| Crystal | Case | Theory | Remark | Result |
|---|---|---|---|---|
| sinoite (disilicon dinitride oxide) | point defect N_O, charge -1, Cs symmetry, local vibrational mode: the highest of 2, an asymmetric Si-N-Si stretch | PBEsol at r2SCAN's lattice | its lab check passed, but had no case like this | ω_harm 1281 1/cm |
| In-Zn-O in the amorphous phase (In:Zn at. ratio 2:1) | O atom (bonded to 3 In and 1 Zn at 1.96 to 2.56 Å), defect-free, quenched sample 2 | r2SCAN meta-GGA | such values missed their lab check; a learned potential made the glass | nuclear quadrupole coupling constant C_Q of ¹⁷O 2.27 MHz; asymmetry parameter η of the electric field gradient tensor 0.44 |